Computed values

Calculations on gaseous SiH2(NCMe) (name: (acetonitrile)dihydridosilicon) with ωB97M-V//ωB97X-D3(BJ) yield a Si 3p weight in the excess-electron MO of the fragmented anion of 98 % and an excess-electron orbital RMS radius, dissociated anion of 2.0 angstrom.